Computed values

Compound & System & Method & Remark & (+2/+1) charge transition level above the VBM of 4H-SiC [eV] & (+2/0) charge transition level above the VBM of 4H-SiC [eV] & (+1/0) charge transition level above the VBM of 4H-SiC [eV] & (0/-1) charge transition level above the VBM of 4H-SiC [eV] \\
\hline
interstitial C close to the interface of a nitrided SiO$_{2}$ layer on 4H-SiC(11$\bar{2}$0) & in a-SiO$_{2}$, 5.3 Å from interface 2, bonded to 1 O + 1 Si for q = +2 and 1 O + 2 Si for q = -1 & r2SCAN meta-GGA & one site in one model; one charge is only metastable; includes a wider rearrangement of the stack; the same calculation in HSE06 missed its lab check & -0.35 & -0.24 & -0.12 & 2.88 \\